Calculated properties

Within DFT (PBEsol), CdHgZn2Te3Se (Pm) is found to have a polycrystalline transverse sound velocity of 1.682 km s⁻¹ and a Debye temperature Θ_D from the average sound velocity of 181.5 K.